DFT results

clean W(110) surface, tricarbonyl(cycloheptatriene)molybdenum adsorbed on a full inhibitor layer of butanal (bound by butanal → C4H7O* + ½ H2; 4.0 per nm²), less one molecule per cell,, 1.48 nm² surface unit cell / optB88-vdW//r2SCAN+rVV10 (remark: not checked against measurements; the adsorbed molecule has taken so much charge that it has all but reacted; the inhibitors move aside, over an unknown barrier) / molecular adsorption energy, E(surface + molecule) − E(surface) − E(molecule): -2.51 eV
clean TiN (100) facet, reaction MoO2Cl2 → MoO2Cl2* (between the inhibitors) at a full inhibitor layer of 2,2,6,6-tetramethyl-3,5-heptanedione (enol) (bound by Hthd → C11H19O2* + ½ H2; 1.7 per nm²), 1.78 nm² surface unit cell / optB88-vdW//r2SCAN+rVV10 (remark: not checked against measurements; its electronic state is in doubt) / reaction energy from the separated reactants to the adsorbed products: -3.48 eV
a-SiO2 slab with 4.1 surface OH per nm², reaction O-H* + Ru(EtCp)2 → O-Ru(EtCp)* + EtCpH (Ru(EtCp)2 = bis(ethylcyclopentadienyl)ruthenium) at a full inhibitor layer of (diethylamino)trimethylsilane (bound by SiMe3(NEt2) + H* → SiC3H9* + C4H11N; 2.8 per nm²), less one molecule per cell,, supercell area 1.45 nm², p_gas = 10 Pa / transition-state theory on r2SCAN+rVV10 (remark: not checked against measurements; one patch of a glass that a learned potential made; the slab has a lower form; with estimated vibrations) / log10 of the prefactor of desorption of the gaseous product in s⁻¹ at 250 °C: 20.5
a-HfO2 slab with 6.7 surface OH per nm², reaction O-[C3H9Si]* + ZrCp(NMe2)3 → O-Zr(C5H5)(NMe2)2* + [C3H9Si]NMe2 (ZrCp(NMe2)3 = (cyclopentadienyl)tris(dimethylamido)zirconium) at a full inhibitor layer of (dimethylamino)trimethylsilane (bound by SiMe3(NMe2) + H* → SiC3H9* + C2H7N; 2.5 per nm²), 1.19 nm² surface unit cell / HSE06-D3(BJ)//r2SCAN+rVV10 (remark: not checked against measurements; one patch of a glass that a learned potential made) / reaction energy from the separated reactants to the separated products: -0.01 eV
clean Ru(0001) surface, reaction HfCp(NMe2)3 → C11H22HfN3* + H* (by C-H scission; HfCp(NMe2)3 = (cyclopentadienyl)tris(dimethylamido)hafnium) at a full inhibitor layer of 1-octanethiol (bound by OctSH → C8H17S* + ½ H2; 5.7 per nm²), less one molecule per cell,, supercell area 1.57 nm², p_gas = 10 Pa / transition-state theory on r2SCAN+rVV10 (remark: not checked against measurements; from a constrained structure, not a true saddle; the inhibitors move aside, over an unknown barrier; the reference layer relaxed to a lower form; with estimated vibrations) / Arrhenius activation energy for reaction from the adsorbed state (250 °C): 3.44 eV / lg(A/s⁻¹) for the forward reaction of the adsorbed reactant, T = 250 °C: 8.4 / log10 of the forward rate constant from the adsorbed state (s⁻¹) at 250 °C: -24.7 / log10 of the fraction of impinging molecules that react at 250 °C: -39.2
clean Cu(111) surface, reaction Ru(chd)(CO)3 → Ru(chd)(CO)2* + CO* (Ru(chd)(CO)3 = tricarbonyl(1,3-cyclohexadiene)ruthenium) at a full inhibitor layer of acetic acid (bound by AcOH → C2H3O2* + ½ H2; 6.7 per nm²), less one molecule per cell,, 1.48 nm² surface unit cell / r2SCAN+rVV10 (remark: an unconfirmed saddle) / net Bader charge of the reacting Cu atom at the TS: 0.21 e / net Bader charge of the reacting Ru atom at the TS: 0.79 e / net Bader charge of the reacting C atom at the TS: 1.18 e